Compound, Space group, System, Method, Remark, Result
periclase (magnesia), -, "sodium–sodium complex (Na_Mg–Na_Mg), charge 0, spin 1, about D2h symmetry, nucleus: Na with 6 O at 2.20 to 2.30 Å, part of the defect, 2.3 Å from the atom with the most spin, mean of 2 alike", HSE06, "HSE06, which gave the structure, may spread the hole too far; the isotropic part lacks core polarization", isotropic ²³Na HFCC -6.19 MHz; anisotropic ²³Na hyperfine constant b (A∥ = a + 2b) -1.49 MHz
V_O–F complex near the a-ZrO2/a-Al2O3 interface, -, "depth in a-Al2O3 = 0.9 Å, relative to interface 1", HISS, one site in one model; includes a wider rearrangement of the stack; a lower structure may be missing; not checked against measurements, "F binding energy with EF at the valence band edge of a-ZrO2 (free-atom reference, positive = bound) 2.03 eV; dissociation energy for release of a free F atom, EF at midgap of a-ZrO2 4.96 eV"
zincblende gallium(III) arsenide, #216, "magnesium–vacancy complex (Mg_Ga–v_As), charge state +2", r2SCAN, -, q_Bader(As) averaged over 3 atoms 3.1 Å from the defect center -0.99 e; q_Bader(Ga) averaged over 3 atoms 3.7 Å from the defect center 0.60 e; q_Bader(As) averaged over 4 atoms 4.3 Å from the defect center -0.65 e; q_Bader(Ga) averaged over 3 atoms 4.9 Å from the defect center 0.67 e; q_Bader(As) averaged over 3 atoms 5.2 Å from the defect center -0.66 e
"Al2O3 (amorphous, bare surface)", -, "N atom (bonded to 3 H, and to Al of the surface) of intact adsorbed NH3, θ = 0.90 nm⁻²", r2SCAN+rVV10, "one small patch, and a learned potential made the glass", smallest bonded N–H distance 1.01 angstrom; longest N-H bond distance 1.02 angstrom; adsorbate–substrate bond distance d(N–Al) 2.00 angstrom; perpendicular height above the outermost heavy atom of the adsorbate-free substrate 1.5 angstrom